Calculated properties

crystal & system & method & remark & result \\
\hline
hydroxylated m-ZrO₂(-111) with 4.5 × 10¹⁴ bridging OH/cm² & reaction [C4H9O]* + Ru(tmm)(CO)3 → [C4H9O]Ru(tmm)(CO)2* + CO (Ru(tmm)(CO)3 = tricarbonyl(trimethylenemethane)ruthenium) at a full inhibitor layer of butanal (bound by butanal + H* → C4H9O*; 3.0 per nm²), 1.33 nm² supercell & r2SCAN+rVV10 & an unconfirmed saddle & net Bader charge of the reacting O atom at the TS -1.13 e; net Bader charge of the reacting Ru atom at the TS 0.85 e; net Bader charge of the reacting C atom at the TS 1.19 e \\
amorphous SiO₂ with 4.1×10¹⁴ OH/cm² & reaction O-H* + Ru(tmm)(CO)3 → O-Ru(CO)3(tmm·H)* (Ru(tmm)(CO)3 = tricarbonyl(trimethylenemethane)ruthenium) at a full inhibitor layer of benzotriazole (bound by benzotriazole + OH* → C6H4N3* + H2O; 2.1 per nm²), 1.45 nm² supercell & r2SCAN+rVV10 & one patch of a glass that a learned potential made; the slab has a lower form & net Bader charge of the reacting O atom at the TS -1.50 e; net Bader charge of the reacting H atom at the TS 0.27 e; net Bader charge of the reacting Ru atom at the TS 0.98 e; net Bader charge of the reacting C atom at the TS -0.19 e \\
amorphous Al₂O₃ with 7.2×10¹⁴ OH/cm² & reaction B2H6 → B2H6* (in which its B-H bond parts), 1.11 nm² supercell & r2SCAN+rVV10 & one patch of a glass that a learned potential made; the slab has a lower form & net Bader charge of the reacting O atom at the TS -1.36 e; net Bader charge of the reacting B atom at the TS 1.93 e; net Bader charge of the reacting H atom at the TS -0.58 e \\
amorphous TiO2 with 4.1 OH per nm² & reaction MoCl5 → MoCl4* + Cl* at a full inhibitor layer of 3-hexyne (bound by hexyne + H* → C6H11*; 2.7 per nm²), less one molecule per cell,, 1.46 nm² cell & r2SCAN+rVV10 & an unconfirmed saddle; one patch of a glass that a learned potential made & net Bader charge of the reacting O atom at the TS -1.10 e; net Bader charge of the reacting Ti atom at the TS 2.26 e; net Bader charge of the reacting Mo atom at the TS 2.21 e; net Bader charge of the reacting Cl atom at the TS -0.63 e \\
amorphous HfO₂ with 6.7×10¹⁴ OH/cm² & reaction [C4H9O3P]H* + Hf(NEtMe)4 → [C4H9O3P]Hf(NEtMe)3* + HNEtMe (Hf(NEtMe)4 = tetrakis(ethylmethylamido)hafnium) at a full inhibitor layer of butylphosphonic acid (bound by BuPO3H2 + OH* → PC4H10O3* + H2O; 3.3 per nm²), less one molecule per cell,, 1.19 nm² supercell & r2SCAN+rVV10 & an unconfirmed saddle; one patch of a glass that a learned potential made & net Bader charge of the reacting O atom at the TS -1.50 e; net Bader charge of the reacting H atom at the TS 0.60 e; net Bader charge of the reacting Hf atom at the TS 2.41 e; net Bader charge of the reacting N atom at the TS -1.25 e \\
amorphous Si3N4 with 4.3 NH2 and 4.3 NH per nm² & reaction [C2H3O2]* + Mo(MeCp)(CO)2(NO) → [C2H3O2]Mo(MeCp)(CO)(NO)* + CO (Mo(MeCp)(CO)2(NO) = dicarbonyl(methylcyclopentadienyl)(nitrosyl)molybdenum) at a full inhibitor layer of acetic acid (bound by AcOH + NH2* → C2H3O2* + NH3; 4.3 per nm²), 1.16 nm² cell & r2SCAN+rVV10 & an unconfirmed saddle; one patch of a glass that a learned potential made; the slab has a lower form & net Bader charge of the reacting O atom at the TS -1.25 e; net Bader charge of the reacting Mo atom at the TS 1.56 e; net Bader charge of the reacting C atom at the TS 0.97 e \\
Cu₂O(100) surface bearing 5.6 bridging OH groups per nm², representing the native oxide of copper & reaction O-H* + Hf(NMe2)4 → O-Hf(NMe2)3* + HNMe2 (Hf(NMe2)4 = tetrakis(dimethylamido)hafnium) at a full inhibitor layer of bis(dimethylamino)dimethylsilane (bound by SiMe2(NMe2)2 + H* → SiC4H12N* + C2H7N; 1.4 per nm²), 1.43 nm² supercell & r2SCAN+rVV10 & an unconfirmed saddle & net Bader charge of the reacting O atom at the TS -1.23 e; net Bader charge of the reacting H atom at the TS 0.58 e; net Bader charge of the reacting Hf atom at the TS 2.44 e; net Bader charge of the reacting N atom at the TS -1.27 e \\
amorphous Ta₂O₅ with 4.7×10¹⁴ OH/cm² & reaction O-H* + HfCl4 → O-HfCl3* + HCl at a full inhibitor layer of butanethiol (bound by BuSH + OH* → C4H9S* + H2O; 3.1 per nm²), less one molecule per cell,, 1.27 nm² supercell & r2SCAN+rVV10 & an unconfirmed saddle; one patch of a glass that a learned potential made; the slab has a lower form & net Bader charge of the reacting O atom at the TS -1.24 e; net Bader charge of the reacting H atom at the TS 0.46 e; net Bader charge of the reacting Hf atom at the TS 2.49 e; net Bader charge of the reacting Cl atom at the TS -0.48 e \\